First-principles data

| formula | symmetry | case | method | remark | result |
|---|---|---|---|---|---|
| CS₂ (carbon disulphide) | Pa3̄ | - | MGGAC | - | directional harmonic mean hole mass ⟨1/mh*⟩⁻¹ 1.671 m0 |
| YTaN₂O | P4mm | - | BEEF-vdW | doubtful | directional harmonic mean hole mass ⟨1/mh*⟩⁻¹ 0.695 m0 |
| SrSnO₃ (strontium stannate) | Imma | uniaxial strain ∥ [010]: +1.2% | GLLB-SC | doubtful | directional harmonic mean hole mass ⟨1/mh*⟩⁻¹ 1.890 m0 |
| SrTaNO₂ | Ima2 | - | DFT-LDA | - | directional harmonic mean hole mass ⟨1/mh*⟩⁻¹ 0.445 m0 |
| GeIBr2 | C2/m | at 2 GPa | rev-vdW-DF2 | doubtful | directional harmonic mean hole mass ⟨1/mh*⟩⁻¹ 1.371 m0 |
| Cd₃HfSe₂Br₆ | P2₁/c | - | r²SCAN | - | directional harmonic mean hole mass ⟨1/mh*⟩⁻¹ 1.417 m0 |
| C4H7I2NTe2 | Cc | - | GGA-PBEsol | doubtful | directional harmonic mean hole mass ⟨1/mh*⟩⁻¹ 3.285 m0 |
| GeS2 | P42/nmc | at 4 GPa | DFT-LDA | - | directional harmonic mean hole mass ⟨1/mh*⟩⁻¹ 1.117 m0 |
| tetragonal perovskite potassium niobium oxide | - | +3.6% shear deformation between [110] and [001] | vdW-DF2 | doubtful | directional harmonic mean hole mass ⟨1/mh*⟩⁻¹ 1.650 m0 |
| β-oxygen | R3̄m | - | r²SCAN+D3(BJ) | doubtful | directional harmonic mean hole mass ⟨1/mh*⟩⁻¹ 4.228 m0 |
| K₂NaFeBr₆ | Fm3̄m | - | GGA-PBEsol | not the ground state; doubtful | directional harmonic mean hole mass ⟨1/mh*⟩⁻¹ 1.326 m0 |
| AlBN₂ | P3m1 | - | DFT-LDA | - | directional harmonic mean hole mass ⟨1/mh*⟩⁻¹ 0.882 m0; Hill shear modulus 159.2 GPa; E_Hill 396.0 GPa; C11 468.4 GPa; C12 154.4 GPa |
| CI₃F | Pnma | constrained to the CBr₃F lattice | r²SCAN+D3(BJ) | - | directional harmonic mean hole mass ⟨1/mh*⟩⁻¹ 0.772 m0 |
| Sn₄HfS₄Se₆ | P3m1 | - | r²SCAN+D3(BJ) | - | directional harmonic mean hole mass ⟨1/mh*⟩⁻¹ 0.631 m0 |
| C12H10I2ZnN2O4 | P-1 | - | vdW-DF-C09 | - | directional harmonic mean hole mass ⟨1/mh*⟩⁻¹ 0.740 m0 |
| AuGaCl4 | P-1 | - | rev-vdW-DF2 | doubtful | directional harmonic mean hole mass ⟨1/mh*⟩⁻¹ 3.633 m0 |
| LiHf2N3 | P-3m1 | - | DFT-LDA | - | directional harmonic mean hole mass ⟨1/mh*⟩⁻¹ 0.726 m0 |
| PbMoF₆ | P312 | - | r²SCAN | - | directional harmonic mean hole mass ⟨1/mh*⟩⁻¹ 2.290 m0; maximum atom-resolved spin moment 1.714 μB; energy relative to the R3̄m phase -16.18 meV per atom |
| anorpiment (diarsenic trisulfide) | - | at p = 1 GPa | r²SCAN+D3(BJ) | - | directional harmonic mean hole mass ⟨1/mh*⟩⁻¹ 1.217 m0; optical transition energy (median) 5.268 eV |
| oxammite (C₂H₁₀N₂O₅) | - | (100) in-plane biaxial strain of +2.4% | r²SCAN+D3(BJ) | - | directional harmonic mean hole mass ⟨1/mh*⟩⁻¹ 4.606 m0; elastic strain energy 1.545 meV per atom; mean in-plane stress σ∥ (positive = tensile) 1.286 GPa |
| Al₆N₅As | R3 | (0001) in-plane biaxial strain of +0.5% | rSCAN | - | directional harmonic mean hole mass ⟨1/mh*⟩⁻¹ 0.841 m0 |
| La2NSF | C2/m | - | r²SCAN | doubtful | directional harmonic mean hole mass ⟨1/mh*⟩⁻¹ 1.778 m0 |
| Rb₂ZnSnTe₄ | I4̄2m | - | DFT-LDA | - | directional harmonic mean hole mass ⟨1/mh*⟩⁻¹ 0.691 m0 |
| LuCuMgAs₂ | P3m1 | - | r²SCAN | - | directional harmonic mean hole mass ⟨1/mh*⟩⁻¹ 0.223 m0 |